Computed values

At the DFT (r2SCAN) level, Be4TeO7 (space group F-43m, cubic) shows a shear modulus of 122 GPa and a Young's modulus of 305 GPa. According to DFT (r2SCAN), MgZn2-type CaCd2 has a shear modulus of 28 GPa and a Young's modulus of 69 GPa. According to DFT (r2SCAN), Hf2BeAs2 (space group P63/mmc) has a shear modulus of 64 GPa and a Young's modulus of 165 GPa. According to DFT (r2SCAN), Bi2TeS2 (space group R3m, rhombohedral) has a shear modulus of 15 GPa and a Young's modulus of 37 GPa. At the DFT (r2SCAN) level, Be11Si7O22N2 (space group P1) shows a shear modulus of 104 GPa and a Young's modulus of 265 GPa. At the r2SCAN+U level, Mn3TiO8 (space group Pm) shows a shear modulus of 76 GPa and a Young's modulus of 192 GPa. According to r2SCAN+U, Co2Mn5O8 (space group P2_1, monoclinic) has a shear modulus of 22 GPa and a Young's modulus of 61 GPa. According to DFT (r2SCAN), Tm3Au3Sb4 (space group I-43d, cubic) has a shear modulus of 43 GPa and a Young's modulus of 112 GPa. According to r2SCAN+rVV10, NaSrCu2Sb2 (space group P-3m1) has a shear modulus of 25 GPa and a Young's modulus of 63 GPa. At the DFT (r2SCAN) level, Ca3Mg2Cu2Sb4 (space group P-3m1, trigonal) shows a shear modulus of 34 GPa and a Young's modulus of 84 GPa. At the DFT (r2SCAN) level, V4NiB4 (space group Immm) shows a shear modulus of 202 GPa and a Young's modulus of 487 GPa. According to DFT (r2SCAN), Cu6Zn6Al (space group Fmm2) has a shear modulus of 68 GPa and a Young's modulus of 173 GPa.